tetragonal La₃SnN₂ in I4/mmm | HSE12 | density of states within about 0.2 eV of the Fermi energy: 0.306 states/eV per atom
tetragonal Nb₃MoCo₂Cu₂ in P4mm | SevenNet-l3i5 (machine-learned potential) | cell volume per atom: 14.3 A^3/atom
tetragonal Sc₂HfPd in P4/mmm | MACE-MPA-0 (machine-learned potential) | cell volume per atom: 20.4 A^3/atom
monoclinic CuZnS₂O₈ in C2/m, +2.25% biaxial strain parallel to (001) | r²SCAN | largest local spin magnetic moment μ_spin: 0.737 μB | strain energy: 6.005 meV atom⁻¹ | direction-averaged in-plane stress σip (positive for tension): 3.771 GPa